Simulation summary

## InAlLa2Mg4O2 (space group I4/mmm, no. 139)
DFT-HSE06 results
remark: without LO-TO splitting
highest phonon wavenumber at q = 0 (without LO–TO splitting): 440 cm-1

## niobium monoxide (NbO) (space group Pm-3m, no. 221), +3% biaxial strain in the (110) plane, other dimensions held
SevenNet-0 (machine-learned potential) results
remark: without LO-TO splitting
highest phonon wavenumber at q = 0 (without LO–TO splitting): 321 cm-1

## ordered In0.5Al0.5S (space group C2/c, no. 15), on the lattice of InAlSe2
DFT-PBEsol results
remark: without LO-TO splitting
highest phonon wavenumber at q = 0 (without LO–TO splitting): 462 cm-1

## Sn3GeSe4 (space group Pm), -2.25% uniaxial strain along [010], other dimensions held
rVV10 results
remark: without LO-TO splitting
highest phonon wavenumber at q = 0 (without LO–TO splitting): 191 cm-1

## HfSc2O2 (space group Immm, no. 71), on the lattice of Sc2HfN2
DFT-HSE06 results
remark: without LO-TO splitting
highest phonon wavenumber at q = 0 (without LO–TO splitting): 428 cm-1

## InZnTi4O2 (space group P-6m2, no. 187)
DFT-PBEsol results
remark: without LO-TO splitting
highest phonon wavenumber at q = 0 (without LO–TO splitting): 497 cm-1

## Rh3Hf2Sc (space group P4/mmm, no. 123)
PET-OMAD-S (machine-learned potential) results
remark: doubtful: it relaxed to a cell whose proportions differ from the given one's by over 8%; without LO-TO splitting
highest phonon wavenumber at q = 0 (without LO–TO splitting): 246 cm-1

## ordered Mg0.6Cd0.4Se (space group I-4m2, no. 119)
DFT-r2SCAN results
remark: without LO-TO splitting
highest phonon wavenumber at q = 0 (without LO–TO splitting): 322 cm-1

## Ru2BaS4O2 (space group C2, no. 5), on the lattice of CaRu2S4O2
MACE-MPA-0 (machine-learned potential) results
remark: without LO-TO splitting
highest phonon wavenumber at q = 0 (without LO–TO splitting): 521 cm-1

## CuPtBaGe2 (space group I-4m2, no. 119)
DFT-PBEsol results
remark: without LO-TO splitting
highest phonon wavenumber at q = 0 (without LO–TO splitting): 209 cm-1

## InCuAg (space group I4mm, no. 107)
DFT-HSE06 results
remark: without LO-TO splitting
highest phonon wavenumber at q = 0 (without LO–TO splitting): 151 cm-1

## HgCdMgTe3 (space group P3m1, no. 156)
DFT-PBEsol results
remark: without LO-TO splitting
highest phonon wavenumber at q = 0 (without LO–TO splitting): 251 cm-1

## AgNaF2 (space group R-3m, no. 166)
DFT-r2SCAN results
remark: without LO-TO splitting
highest phonon wavenumber at q = 0 (without LO–TO splitting): 472 cm-1

## Ir2La2GeSi (space group P4mm, no. 99)
PET-MAD-S 1.6 (machine-learned potential) results
remark: without LO-TO splitting
highest phonon wavenumber at q = 0 (without LO–TO splitting): 320 cm-1

## W3MoRu2 (space group Cmmm)
DFT-HSE06 results
remark: without LO-TO splitting
highest phonon wavenumber at q = 0 (without LO–TO splitting): 261 cm-1

## GaAlTa8Ge2 (space group P422, no. 89), +1.2% biaxial strain in the (001) plane
DFT-r2SCAN results
remark: without LO-TO splitting
highest phonon wavenumber at q = 0 (without LO–TO splitting): 429 cm-1

## Cu3Co4Ti (space group I4/mmm, no. 139), on the lattice of TiCo4Al3
DFT-r2SCAN results
remark: doubtful; without LO-TO splitting
highest phonon wavenumber at q = 0 (without LO–TO splitting): 265 cm-1

## Al2Na2STeSe2 (space group C2, no. 5), on the lattice of Ag2Al2STeSe2
DFT-r2SCAN results
remark: without LO-TO splitting
highest phonon wavenumber at q = 0 (without LO–TO splitting): 450 cm-1

## ScNb2Al (space group P4/mmm)
HISS results
remark: without LO-TO splitting
highest phonon wavenumber at q = 0 (without LO–TO splitting): 348 cm-1

## ordered Mg0.25Cd0.75S (space group R3m, no. 160), -1.5% biaxial strain in the (10-10) plane
PET-OMAD-S (machine-learned potential) results
remark: without LO-TO splitting
highest phonon wavenumber at q = 0 (without LO–TO splitting): 367 cm-1

## CaRb2Cl2I2 (space group I4/mmm, no. 139), at 6 GPa
DFT-r2SCAN results
remark: without LO-TO splitting
highest phonon wavenumber at q = 0 (without LO–TO splitting): 404 cm-1

## MoNbCu3Al3 (space group P4mm)
PET-OMAD-S (machine-learned potential) results
remark: without LO-TO splitting
highest phonon wavenumber at q = 0 (without LO–TO splitting): 364 cm-1

## ZrSrTeO6 (space group P312, no. 149)
DFT-r2SCAN results
remark: without LO-TO splitting
highest phonon wavenumber at q = 0 (without LO–TO splitting): 688 cm-1

## CoB (space group Pnma), -3% biaxial strain in the (010) plane
DFT-PBEsol results
remark: without LO-TO splitting
highest phonon wavenumber at q = 0 (without LO–TO splitting): 718 cm-1

## SO3 (space group P21/c)
rVV10 results
remark: without LO-TO splitting
highest phonon wavenumber at q = 0 (without LO–TO splitting): 1429 cm-1

## Ni2Y2CSi2 (space group C2/m, no. 12), at 1.5 GPa
PET-OMat-S (machine-learned potential) results
remark: without LO-TO splitting
highest phonon wavenumber at q = 0 (without LO–TO splitting): 784 cm-1

## ordered CdS0.25Se0.75 (space group Pm, no. 6)
DFT-PBEsol results
remark: without LO-TO splitting
highest phonon wavenumber at q = 0 (without LO–TO splitting): 264 cm-1

## MgTe (space group R-3m)
r²SCAN+D3(BJ) results
remark: without LO-TO splitting
highest phonon wavenumber at q = 0 (without LO–TO splitting): 260 cm-1

## Cu3NiTi4 (space group P4mm, no. 99)
SevenNet-0 (machine-learned potential) results
remark: without LO-TO splitting
highest phonon wavenumber at q = 0 (without LO–TO splitting): 249 cm-1

## GaPdYMg (space group F-43m, no. 216)
BEEF-vdW results
remark: without LO-TO splitting
highest phonon wavenumber at q = 0 (without LO–TO splitting): 215 cm-1

## Cu6NiPt (space group P4/mmm, no. 123)
DFT-PBEsol results
remark: without LO-TO splitting
highest phonon wavenumber at q = 0 (without LO–TO splitting): 261 cm-1

## Hg2Mg2Se3Te (space group R3m, no. 160), -2% biaxial strain in the (11-20) plane
MACE-MPA-0 (machine-learned potential) results
remark: without LO-TO splitting
highest phonon wavenumber at q = 0 (without LO–TO splitting): 294 cm-1